Computed values

formula & space group & method & result \\
\hline
ordered Hg$_{0.2}$Cd$_{0.8}$S & R3m & r²SCAN+rVV10 & maximum phonon frequency 300 cm^-1; first moment of the normalized phonon density of states 169 cm^-1; T$_{D}$ derived from the average phonon frequency 324 K; width of the widest forbidden frequency range between phonon bands 52 cm^-1; energy of zero-point lattice vibrations 31.4 meV/atom; heat capacity per unit mass at constant volume and 298 K 0.286 kJ/(kg K) \\
ordered Hg$_{0.5}$Zn$_{0.5}$O & R-3m & r²SCAN & maximum phonon frequency 735 cm^-1; highest LO phonon frequency at Γ 695 cm^-1 \\
Cd$_{3}$Se$_{2}$S & Cc & r²SCAN+rVV10 & maximum phonon frequency 287 cm^-1; highest LO phonon frequency at Γ 287 cm^-1; first moment of the normalized phonon density of states 141 cm^-1; T$_{D}$ derived from the average phonon frequency 270 K; width of the widest forbidden frequency range between phonon bands 55 cm^-1; energy of zero-point lattice vibrations 26.2 meV/atom \\
BiSe2 & C2/m & r²SCAN+rVV10 & maximum phonon frequency 264 cm^-1; first moment of the normalized phonon density of states 111 cm^-1; T$_{D}$ derived from the average phonon frequency 214 K; width of the widest forbidden frequency range between phonon bands 55 cm^-1; energy of zero-point lattice vibrations 20.7 meV/atom; heat capacity per unit mass at constant volume and 298 K 0.198 kJ/(kg K) \\